First-principles data

Within the study of adsorption in HSE06+D4 (starting from r2SCAN+rVV10's structures), a (100)-oriented ordered MgSn0.5Si0.5As2 surface (space group I-4) is found to have a HSE06-D4 Ead of O of -0.63 eV, a HSE06-D4 Ead of S of -1.55 eV and a HSE06+D4 adsorption energy difference (O minus S) of 0.92 eV.

ThSiS4 (space group I-42d) was studied in DFT (PBEsol), where its theoretical density equals 4.64 g/cm³ and its formation energy with respect to competing phases equals 48 meV atom⁻¹.

Within HSE06 hybrid DFT, langasite-type Ge2La3O14SbZn3 is found to have a theoretical bandgap of 4.77 eV.

Within r2SCAN meta-GGA, rock salt nickel oxide is found to have a maximum local magnetic moment of 1.57 μ_B, a magnetization of 0.00 T and a min(E_non-FM) − EFM of -168 meV per magnetic atom. Experiment gives NiO (Fm-3m) an ordered moment of 1.81 μB (single crystal, for Ni, form factor extrapolated to Q = 0, neutron diffraction).

Au2C2SiTi4 (space group P63/mmc) was studied in r2SCAN meta-GGA, where its theoretical density equals 8.48 g/cm³, its formation energy with respect to competing phases equals 34 meV atom⁻¹, its cohesive energy per atom equals 5.80 eV atom⁻¹ and its DOS at the Fermi level equals 0.40 per eV per atom.

a (131)-oriented B3MoTa surface (space group Cmcm) was studied in r2SCAN meta-GGA, where its surface energy per unit area equals 2.22 J m-2.

InGaHf2Se6 (space group P3m1) was studied in r2SCAN+rVV10, where its theoretical density equals 6.53 g/cm³, its formation energy with respect to competing phases equals 19 meV atom⁻¹ and its cohesive energy per atom equals 4.70 eV atom⁻¹.

Within r2SCAN+rVV10, BaSe4Zn3 (space group P3121) is found to have a heat of formation of -1.18 eV atom⁻¹.

NbO(AsO4) (space group P212121) was studied in r2SCAN meta-GGA, where its atomic volume equals 15.7 Å³ per atom.

C3N6Tl2 (space group R-3c) was studied in HSE06 hybrid DFT, where its theoretical bandgap equals 2.24 eV.

Mg3Nb2O8 (space group P21/c) was studied in r2SCAN meta-GGA, where its heat of formation equals -2.89 eV atom⁻¹.

Sc4TiTaC5 (space group C2) was studied in r2SCAN meta-GGA, where its theoretical density equals 5.33 g/cm³, its formation energy with respect to competing phases equals 20 meV atom⁻¹, its cohesive energy per atom equals 6.82 eV atom⁻¹ and its DOS at the Fermi level equals 0.05 per eV per atom.